trigonal TaFeTe2 (P3m1, no. 156), freestanding sheet, 1L nanosheet
functional: HSE06+D3(BJ)
remark: doubtful: the cells may be in different spin or electronic states, so their differences needn't come from the stated change
electron affinity: 4.01 eV

rhombohedral CsLaTe2 (R3m, no. 160), (11-20) surface plane, film thickness 4.7 Å
functional: r2SCAN meta-GGA
electron affinity: 2.29 eV

orthorhombic ZnTe (Pmmn, no. 59), (1 0 0) surface plane, film thickness 8.6 Å
functional: HSE06 hybrid DFT
electron affinity: 3.28 eV
experiment: ZnTe (zincblende, F-43m): electron affinity 3.53 eV

hexagonal FrYO2 (P63/mmc, no. 194), (11-20) surface plane, film thickness 8.9 Å
functional: HSE06 hybrid DFT
electron affinity: 0.86 eV